DFT results

CaLa2O2 [I4/mmm], (100) surface, 8.2 Å film by SCAN+rVV10 (remark: doubtful) => near-Fermi-level density of states (DOS, window half-width ≈ 0.2 eV) 0.691 states/eV per atom
Ru3Ir2NiAl2 [P4/mmm], (110)-oriented surface, 9.6 Å slab by r2SCAN+rVV10 => near-Fermi-level density of states (DOS, window half-width ≈ 0.2 eV) 0.860 states/eV per atom
Sr5Au4Ge [P4/mmm] by r2SCAN+SOC => near-Fermi-level density of states (DOS, window half-width ≈ 0.2 eV) 0.599 states/eV per atom
Ni5Si [Cmmm], (010) surface, 20.4 Å film by r2SCAN => near-Fermi-level density of states (DOS, window half-width ≈ 0.2 eV) 0.799 states/eV per atom, degree of spin polarisation around EF -50.53 %, largest atomic spin magnetic moment 0.456 μ_B
ZrTa2Al4 [I4/mmm], (101)-oriented surface, 4.2 Å slab by mTASK => near-Fermi-level density of states (DOS, window half-width ≈ 0.2 eV) 0.692 states/eV per atom
Sr2Ca4La [P3m1], (11-20) surface, 7.8 Å film by WC => near-Fermi-level density of states (DOS, window half-width ≈ 0.2 eV) 1.261 states/eV per atom
Rh6Al2B [Fm-3m], (111)-oriented surface, 13.5 Å slab by PBEsol => near-Fermi-level density of states (DOS, window half-width ≈ 0.2 eV) 0.730 states/eV per atom
Ta5W4Zn [P4/mmm], (101) surface, 12.7 Å film by r2SCAN => near-Fermi-level density of states (DOS, window half-width ≈ 0.2 eV) 0.631 states/eV per atom